{"compound": "GaS3Sc", "space_group": "No. 36", "method": "r²SCAN+rVV10", "formation enthalpy [eV per atom]": -1.50}
{"compound": "ReIr", "space_group": "Pmma", "method": "GGA-PBE", "cell volume per atom [A^3/atom]": 14.6}
{"compound": "Ge3Zr5", "space_group": "No. 193", "method": "r²SCAN", "cell volume per atom [A^3/atom]": 19.9}
{"compound": "CdCu2I4", "space_group": "No. 121", "method": "r²SCAN", "high-frequency dielectric constant ε∞ (r2SCAN)": 5.18}
{"compound": "Ir3Pd/Ir(111) at −2% strain, 75 °C, 10000 Pa", "method": "Our DFT code (PBE)", "E_exch with layer 2 (minimum) [eV]": 0.35, "O + H reaction barrier [eV]": 1.21, "energy barrier for the OH + H reaction [eV]": 0.53, "cleaning time (log10 of the value in seconds)": 3.88}
{"compound": "4-nm-thick Sr-doped Ga18In18N36", "method": "drift-diffusion with HSE06 capture coefficients and radiative matrix elements, and fixed Auger coefficients", "IQE at J = 1000 A/cm² [%]": 14.9}
{"compound": "SnO:K ([K] = 10^18.75 cm⁻³, growth temperature 300 °C, anion share 1)", "method": "VASP (PBEsol)", "log₁₀ of the valence-band hole concentration in cm⁻³": 19.37, "solute supersaturation Δμ [eV]": 0.260}
{"compound": "Al2BeSe4", "space_group": "No. 82", "method": "r²SCAN+rVV10", "total magnetic moment per atom [μ_B/atom]": 0.00}
{"compound": "Cu2O4SiZn", "space_group": "No. 15", "method": "DD-r²SCANH with spin-orbit coupling", "calculated E_gap [eV]": 3.33}
{"compound": "As4FKO6", "space_group": "No. 12", "system": "(0 0 1) slab", "method": "DD-RSH-CAM, with the vacuum from r²SCAN+rVV10", "DD-RSH-CAM ionization potential [eV]": 6.77, "EA (DD-RSH-CAM) [eV]": 0.99}
{"compound": "strained Ru/Co2/Re1/Ag1 heterostructure (ε = +1%)", "method": "spin-polarised PBEsol", "WF [eV]": 4.85, "ideal work of separation of the cap layer [J m-2]": 6.62}
{"compound": "AlGeO5Y", "space_group": "No. 55", "method": "r²SCAN", "formation enthalpy [eV per atom]": -3.02}